* Li3Ba2TaN4 (C2/c, No. 15): r2SCAN meta-GGA magnetic moment per atom 0.00 μ_B/atom
* Ga4SnS4 (Pa-3, No. 205): r2SCAN meta-GGA K0 39 GPa
* Cu2HgSnSe3S (Cm, No. 8), H at an interstitial site: a hydrogen-like model (on r2SCAN's band mass) (remark: a hydrogen-like estimate) donor ionisation energy (EC − ED) 0.01 eV, deepest defect level measured from the nearest band edge 0.01 eV
* CuBS2 (I-42d), anion: S: HSE06 hybrid DFT hydrolysis energy (forming H2S) -1.04 eV per H₂O
* Pd8Ge2As (R-3c, No. 167), (0001) surface plane: r2SCAN meta-GGA surface energy 1.21 J m⁻²
* BeZnSi2As4 (I-4, No. 82), (110) surface plane: HSE06, as a correction to r2SCAN ionization energy (HSE06) 5.52 eV, depth of the HSE06 conduction band minimum below the vacuum level 3.76 eV
* Mg2NF (I41/amd, No. 141): r2SCAN meta-GGA E_f -2.02 eV/atom
* LaCu2In (Fm-3m, No. 225): r2SCAN meta-GGA magnetic moment per atom 0.00 μ_B/atom